{"compound": "Cs3Au2Br", "space_group": "P4/mmm", "method": "r2SCAN shifted to the HSE06 gap", "theoretical absorption onset energy minus bandgap [eV]": 0.59, "energy at which direct absorption first reaches 10 per micrometre [eV]": 2.81, "direct-transition absorption coefficient α(589 nm) [per μm]": 0.00, "η_max of an ideal 0.5 μm thick solar cell (direct transitions only) [%]": 7.7}
{"compound": "Eu2BN2I", "space_group": "P21/m", "method": "r2SCAN shifted to the HSE06 gap", "theoretical absorption onset energy minus bandgap [eV]": 0.43, "energy at which direct absorption first reaches 10 per micrometre [eV]": 2.50, "direct-transition absorption coefficient α(589 nm) [per μm]": 0.35, "η_max of an ideal 0.5 μm thick solar cell (direct transitions only) [%]": 15.3}